Simulation summary

When Sc3HfAs4 (space group #221) is calculated with DFT (r2SCAN), the crystal density is 6.31 g/cm³, the E_compound − E_competing phases is 7 meV atom⁻¹, the atomisation energy per atom is 5.24 eV atom⁻¹ and the density of states at the Fermi level is 0.22 per eV per atom.
When TlMo3Te3 (space group #176) is calculated with r2SCAN+rVV10, the crystal density is 8.04 g/cm³, the E_compound − E_competing phases is -84 meV atom⁻¹ and the atomisation energy per atom is 4.32 eV atom⁻¹.
We ran r2SCAN+U on Zn2MnF6 (space group I4/m) and found that its crystal density is 4.15 g/cm³ and its E_compound − E_competing phases is 37 meV atom⁻¹.
When DyFeB4 (space group P2/m) is calculated with DFT (r2SCAN), the crystal density is 7.59 g/cm³, the E_compound − E_competing phases is -30 meV atom⁻¹ and the density of states at the Fermi level is 0.18 per eV per atom.
We ran r2SCAN+U on Mg2Ni4SiO8 (space group #139) and found that its crystal density is 5.13 g/cm³ and its E_compound − E_competing phases is 37 meV atom⁻¹.
We ran DFT (r2SCAN) on PdCd (space group #123) and found that its crystal density is 10.74 g/cm³, its E_compound − E_competing phases is -51 meV atom⁻¹, its atomisation energy per atom is 3.04 eV atom⁻¹ and its density of states at the Fermi level is 0.23 per eV per atom.
We ran DFT (r2SCAN) on TmHF2 (space group #164) and found that its crystal density is 6.54 g/cm³.
When Ti6Ta2CN7 (space group #166) is calculated with DFT (r2SCAN), the crystal density is 7.99 g/cm³, the E_compound − E_competing phases is 44 meV atom⁻¹, the atomisation energy per atom is 6.99 eV atom⁻¹ and the density of states at the Fermi level is 0.39 per eV per atom.
When KCuHfTeSe2 (space group #63) is calculated with r2SCAN+rVV10, the crystal density is 6.05 g/cm³, the E_compound − E_competing phases is 19 meV atom⁻¹ and the atomisation energy per atom is 4.42 eV atom⁻¹.
When AlZr8N7 (space group #194) is calculated with DFT (r2SCAN), the crystal density is 6.75 g/cm³, the E_compound − E_competing phases is 20 meV atom⁻¹, the atomisation energy per atom is 6.92 eV atom⁻¹ and the density of states at the Fermi level is 0.23 per eV per atom.
We ran r2SCAN+rVV10 on Tl5IBr8 (space group I-4) and found that its crystal density is 6.30 g/cm³, its E_compound − E_competing phases is 64 meV atom⁻¹ and its atomisation energy per atom is 2.47 eV atom⁻¹.
When hafnium carbodiimide (space group #14) is calculated with r2SCAN+rVV10, the crystal density is 5.38 g/cm³, the E_compound − E_competing phases is 97 meV atom⁻¹ and the atomisation energy per atom is 6.49 eV atom⁻¹.
When Fe2TaSi (space group #225) is calculated with DFT (r2SCAN), the crystal density is 10.73 g/cm³, the E_compound − E_competing phases is 107 meV atom⁻¹, the atomisation energy per atom is 5.78 eV atom⁻¹ and the density of states at the Fermi level is 0.26 per eV per atom.
When CaTc2Ge2 (space group Imma) is calculated with DFT (r2SCAN), the crystal density is 6.73 g/cm³, the E_compound − E_competing phases is 21 meV atom⁻¹, the atomisation energy per atom is 4.85 eV atom⁻¹ and the density of states at the Fermi level is 0.43 per eV per atom.
When Ba2VWO6 (space group #225) is calculated with r2SCAN+U, the crystal density is 7.53 g/cm³ and the E_compound − E_competing phases is -13 meV atom⁻¹.
When double perovskite Sr2CdTeO6 is calculated with DFT (r2SCAN), the crystal density is 6.18 g/cm³, the E_compound − E_competing phases is -30 meV atom⁻¹ and the atomisation energy per atom is 4.57 eV atom⁻¹.
We ran DFT (r2SCAN) on thorium(IV) phosphide (space group #220) and found that its crystal density is 8.35 g/cm³, its E_compound − E_competing phases is -97 meV atom⁻¹ and its atomisation energy per atom is 6.11 eV atom⁻¹. Experiment gives Th3P4 (I-43d) a density of 8.56 g/cm³.
When MgMn(CO3)2 (space group #148) is calculated with r2SCAN+U, the crystal density is 3.38 g/cm³ and the E_compound − E_competing phases is -1 meV atom⁻¹.
When TiSi39C40 (space group #6) is calculated with hybrid DFT (HSE06), the crystal density is 3.26 g/cm³ and the E_compound − E_competing phases is 30 meV atom⁻¹.
We ran DFT (PBEsol) on La2NiI (space group #194) and found that its crystal density is 6.47 g/cm³, its E_compound − E_competing phases is 27 meV atom⁻¹ and its density of states at the Fermi level is 0.91 per eV per atom.
We ran DFT (r2SCAN) on Co3AlO6 (space group #141) and found that its crystal density is 5.34 g/cm³, its E_compound − E_competing phases is 65 meV atom⁻¹ and its atomisation energy per atom is 5.24 eV atom⁻¹.
We ran r2SCAN+U on Mg7VO8 (space group #225) and found that its crystal density is 3.84 g/cm³ and its E_compound − E_competing phases is 8 meV atom⁻¹.
When TlNdS2 (space group R-3m) is calculated with r2SCAN+rVV10, the crystal density is 6.19 g/cm³ and the E_compound − E_competing phases is -10 meV atom⁻¹.
We ran DFT (r2SCAN) on cesium tungstate (space group #62) and found that its crystal density is 5.19 g/cm³, its E_compound − E_competing phases is -139 meV atom⁻¹ and its atomisation energy per atom is 5.33 eV atom⁻¹.
When columbite-type nickel metavanadate (space group #60) is calculated with r2SCAN+U, the crystal density is 4.81 g/cm³ and the E_compound − E_competing phases is 7 meV atom⁻¹.
When CsErO2 (space group #122) is calculated with PBE0, the crystal density is 5.92 g/cm³ and the E_compound − E_competing phases is 26 meV atom⁻¹.
When SrCaPbMoO6 (space group Pc) is calculated with DFT (r2SCAN), the crystal density is 6.15 g/cm³, the E_compound − E_competing phases is 43 meV atom⁻¹ and the atomisation energy per atom is 5.43 eV atom⁻¹.
When Re8OsPt (space group P21/m) is calculated with DFT (r2SCAN), the crystal density is 21.31 g/cm³, the E_compound − E_competing phases is 15 meV atom⁻¹, the atomisation energy per atom is 7.53 eV atom⁻¹ and the density of states at the Fermi level is 0.65 per eV per atom.
We ran DFT (r2SCAN) on WSb2O6 (space group #41) (spin-restricted) and found that its crystal density is 6.77 g/cm³ and its atomisation energy per atom is 5.15 eV atom⁻¹. Experimentally, WSb2O6 (tungstibite, P21212) has a density of 6.9 g/cm³ (single crystal).
We ran r2SCAN+U on Mg4VO5 (space group #166) and found that its crystal density is 4.00 g/cm³ and its E_compound − E_competing phases is 6 meV atom⁻¹.
When WBSe3 (space group #166) is calculated with r2SCAN+rVV10, the crystal density is 7.60 g/cm³, the E_compound − E_competing phases is 6 meV atom⁻¹ and the atomisation energy per atom is 5.02 eV atom⁻¹.
We ran r2SCAN+rVV10 on Cs3In2As3 (space group #12) and found that its crystal density is 4.75 g/cm³, its E_compound − E_competing phases is 26 meV atom⁻¹ and its atomisation energy per atom is 2.70 eV atom⁻¹.